First-principles data

Task: estimate the rVV10 result for Cd$_{7}$Sn (Fm$\bar{3}$m) (with the lattice vectors of Ag$_{7}$Sn).
Answer: average DOS within approximately ±0.2 eV of the Fermi level 0.318 states/eV per atom

Task: estimate the HSE06 result for BaNi$_{2}$P$_{2}$ (I4/mmm) (biaxial ε$_{∥}$ = +2.4%, (001) plane).
Answer: volume per atom 19 Å³/atom